formula, symmetry, functional, result
triclinic SrGa, "P-1, triclinic", r2SCAN, PDOS(EF) of strontium 4d orbitals per eV per atom of Sr 0.49; PDOS(EF) of gallium 4s orbitals per eV per atom of Ga 0.017; PDOS(EF) of gallium 4p orbitals per eV per atom of Ga 0.53
Sc6GeSi2S3, C2/m, r2SCAN, mean Sc Bader volume 11.1 Å^3; mean Ge Bader volume 29.1 Å^3; mean Si Bader volume 28.9 Å^3; mean S Bader volume 26.0 Å^3